Calculated properties

β-Si3N4(0001) (NH2: 6.0/nm², NH: 6.0/nm²), reaction N-SiH3* + N2H4 → N-SiH2(NHNH2)* + H2 (co-reactant's ligand exchange; following N-H* + SiH3(NiPr2) → N-SiH3* + HNiPr2; the grafted Si is bonded to one NH of the surface), 1.50 nm² supercell
functional: r2SCAN+rVV10
shift in the cell's dipole toward the vacuum after the step and purge of any gaseous product, referenced to the pre-step surface: -0.05 e Å